DFT results

Be3Zn3S4Te2 (#156), +1.5% biaxial strain in the (0001) plane | r²SCANh | theoretical smallest valence-to-conduction band gap at the same k-point: 2.410 eV
NiGe4 (#152), +2% biaxial strain in the (0001) plane, other dimensions held | SevenNet-0 (machine-learned potential) | E_strain: 6.379 meV/atom | ⟨σ∥⟩ (tension positive): 2.798 GPa
Mg2Pd5Ag3Au2 (#8), at 2.5 GPa | r2SCAN | distance from gold to the furthest atom in its first coordination sphere: 2.846 angstrom | dilatation ΔV/V: -1.774 %
NaHSe (#11) | r2SCAN | bulk elastic modulus: 20 GPa